Calculated properties

MnCr2TeO8 in Cmmm, neutral O vacancy (next to 2 Cr and 1 Te), 24-atom cell | PBEsol+DMFT (remark: not the ground state) | max. long-lived d moment (PM state) 2.947 Bohr magnetons | largest instantaneous d-shell magnetic moment 3.107 Bohr magnetons
TaFeB4 in P6/mmm, (11-20) surface, 4.6 Å film | r²SCAN+rVV10 | spin polarization near the Fermi level -2.29 % | largest on-site spin moment 2.093 Bohr magnetons
AlYMg(10-10) in #189, slab thickness = 12.6 Å | HSE06 hybrid DFT | WF 3.3 eV
In3SnBi in P21/m | SevenNet-l3i5 (machine-learned potential) | formation energy per atom 0.0 eV/atom
α-As2Te3 in #12, substitutional rhodium on the arsenic site (3-fold site), 1 of 12 replaced | PBEsol+DMFT | max. long-lived d moment (PM state) 0.025 Bohr magnetons | largest instantaneous d-shell magnetic moment 1.108 Bohr magnetons
Cu4MgCa2 in #140, substitutional scandium on the magnesium site, 1 of 4 replaced | DFT-LDA (remark: doubtful: it includes the strain energy of another functional's geometry) | substitutional energy -0.1 eV
ilmenite-type MnNaCl3 | MGGAC | magnetization M 1.0 μB/atom
OsKOCl4 in #12 | r²SCAN+D3(BJ) (remark: doubtful) | largest on-site spin moment 0.445 Bohr magnetons
PtSn4S10 in #164, substitutional antimony on the sulfur site (site 3 of 5), 1 of 30 replaced | r²SCAN+rVV10 | substitutional energy 2.5 eV
ordered Ga0.25Al0.75N in #115, substitutional mercury on the aluminum site (site 2 of 2), 1 of 24 replaced | r2SCAN meta-GGA | substitutional energy 7.5 eV
NiSiP2 in #115, neutral silicon monovacancy, 32-atom supercell | PBEsol+DMFT | max. long-lived d moment (PM state) 0.188 Bohr magnetons | largest instantaneous d-shell magnetic moment 1.028 Bohr magnetons
MnNb8 in #139, neutral nitrogen interstitial, in the manganese-rich limit, using a cell of 27 atoms | HSE06 hybrid DFT (remark: doubtful: it includes the strain energy of another functional's geometry) | formation energy E_f -2.6 eV